Computed values

| compound | space group | functional | mean separation ⟨d⟩ between vanadium and its 12 closest neighbors [Å] | mean separation ⟨d⟩ between chromium and its 12 closest neighbors [Å] |
|---|---|---|---|---|
| monoclinic VCr2W3Pt6 | C2/m | GGA-PBEsol | 2.721 | 2.737 |